We ran HSE on Pt4ZnGa3Ge4 (space group No. 215) and found that its calculated energy gap is 0.0 eV.
We ran MS-B86bl on massicot (lead(II) oxide) (-1% (100) biaxial strain) and found that its calculated energy gap is 2.1 eV. As measured, unstrained PbO (massicot (β), Pbcm) has a band gap of 2.8 eV (approximate value).
We ran HSE on MgCdZn2S4 (space group Amm2) and found that its calculated energy gap is 2.9 eV.
We ran HSE on Sn2ZrS2Se4 (space group P-3m1) (on the lattice of Sn2TiS2Se4) and found that its calculated energy gap is 1.0 eV.
We ran M08-SO on ScBiO4 (space group No. 15) and found that its calculated energy gap is 5.1 eV.
When YPdAs (space group No. 186) is calculated with HISS, the calculated energy gap is 0.0 eV.
When YSc2Rh3Ni3In3 (space group No. 44) is calculated with HSE, the calculated energy gap is 0.0 eV.
When CsCl-type rhodium aluminide (-2% [110] uniaxial strain) is calculated with r²SCAN, the calculated energy gap is 0.0 eV.
When CrMn2Ga (space group No. 225) is calculated with PBEsol+SOC (remark: doubtful), the calculated energy gap is 0.0 eV.
When CsAuO2 (space group C2/m) is calculated with HSE, the calculated energy gap is 2.7 eV.
We ran r²SCAN on ordered Cd0.8Hg0.2S0.8Te0.2 (space group No. 44) (-2% (001) biaxial strain) and found that its calculated energy gap is 0.5 eV.
When ZrTi2Pt3GeSi2 (space group Cm) is calculated with HSE12s, the calculated energy gap is 1.6 eV.
When CaTl2O2 (space group No. 166) is calculated with r2SCAN+rVV10, the calculated energy gap is 2.0 eV.
When CsKPdGe2 (space group No. 187) ((10-10) plane strained biaxially by +2%, remaining dimensions unchanged) is calculated with SOGGA, the calculated energy gap is 0.4 eV.
We ran optB88-vdW on ordered Rb2Sr2As0.5P0.5Bi (space group No. 107) (in the Cs4Sr4AsPBi2 lattice) and found that its calculated energy gap is 0.6 eV.
When RbLi2BiBr3Cl3 (space group No. 1) ((100) plane strained biaxially by +1%, remaining dimensions unchanged) is calculated with GW (G0W0 from r2SCAN), the calculated energy gap is 5.7 eV.
When Cs2RbAlF6 (space group No. 225) is calculated with evGW0@r2SCAN, the calculated energy gap is 11.0 eV.
When MgZrNi2 (space group No. 225) (+1.5% [001]/[110] shear strain) is calculated with HSE, the calculated energy gap is 0.0 eV.
When ordered ScTe0.5Se1.5 (space group No. 1) (-3% (010) biaxial strain) is calculated with r2SCANh, the calculated energy gap is 0.9 eV.
When Mo3SnS7Te (space group No. 156) (uniaxial ε_[1-100] = +1%, ε_⊥ = 0) is calculated with HSE06+D3(BJ), the calculated energy gap is 0.0 eV.
When AgZrRuRh (space group No. 216) is calculated with r²SCAN, the calculated energy gap is 0.0 eV.
When ordered ZnS0.75Se0.25 (space group No. 25) is calculated with HISS, the calculated energy gap is 3.5 eV.
We ran GGA-PBEsol on AlInN2 (space group Pmc21) and found that its calculated energy gap is 1.3 eV. Experimentally, Al0.5In0.5N (alloy, wurtzite, P63mc) has an optical gap of 2.56 eV (film, sputtered on sapphire, degenerate n-type 10^20-10^21 cm-3, Burstein-Moss shifted).
When Na2YBiO4 (space group No. 10) (at 5 GPa) is calculated with evGW0@PBEsol, the calculated energy gap is 3.5 eV.